Calculated properties

Formula, Case, Method, Remark, "Apparent activation barrier, referenced to the gas-phase reactant [eV]"
dissociation of adsorbed HI into adsorbed H and I on Mo(110) with 4.5 preadsorbed N(CH₃)₂ per nm², 1.12 nm² surface supercell, rev-vdW-DF2, "this method missed its lab check on clean surfaces' barriers; the layer rearranges into a higher form than its reference, and a lower one may exist; any barrier to entering the layer is left out; the saddle is mainly another motion than the bond's breaking", -0.17
reaction Ru(hfac)2(CO)2* → Ru(hfac)2(CO)* + CO* on Ru(0001) precovered with 0.6 hfac per nm², "1.59 nm² cell, hfac: hexafluoroacetylacetonate", optB88-vdW//rev-vdW-DF2, the same calculation in rev-vdW-DF2 missed its lab check on clean surfaces' barriers; any barrier to entering the layer is left out, -3.29
CH₃OH* → CH₂OH* + H* on Ir(111) precovered with 2.9 PF₃/nm², 1.03 nm² surface supercell, optB88-vdW//rev-vdW-DF2, the same calculation in rev-vdW-DF2 missed its lab check on clean surfaces' barriers; any barrier to entering the layer is left out, 0.02
dissociation of adsorbed NH₃ into adsorbed NH₂ and H on Cl-precovered Rh(211) (5.6 Cl atoms per nm²), 1.07 nm² surface supercell, optB88-vdW//rev-vdW-DF2, "the same calculation in rev-vdW-DF2 missed its lab check on clean surfaces' barriers; the barrier may be too high, as the path starts above the reactants' lowest state; the layer rearranges into a higher form than its reference, and a lower one may exist; any barrier to entering the layer is left out", 0.31